DFT results

crystal & symmetry & system & method & result \\
\hline
Y3Rh2NiIn3 & P-62m & - & r2SCAN & density of states N(E) averaged over approximately E$_F$ ± 0.2 eV 0.588 states/eV per atom \\
In$_2$Ni$_2$Mg$_3$ & R-3m, no. 166 & (0001)-oriented surface, t$_{film}$ = 13.9 Å & r2SCAN & density of states N(E) averaged over approximately E$_F$ ± 0.2 eV 0.369 states/eV per atom \\
ZnNi$_8$Co$_2$ & C2/m, no. 12 & (100)-oriented surface, t$_{film}$ = 6.1 Å & PBEsol+SOC & density of states N(E) averaged over approximately E$_F$ ± 0.2 eV 1.404 states/eV per atom; largest atomic spin magnetic moment 1.971 μB; maximum magnitude of the site-projected orbital moment 0.144 μB \\
Ga$_3$InCu & P2$_1$/m, no. 11 & - & HSEsol & density of states N(E) averaged over approximately E$_F$ ± 0.2 eV 0.275 states/eV per atom \\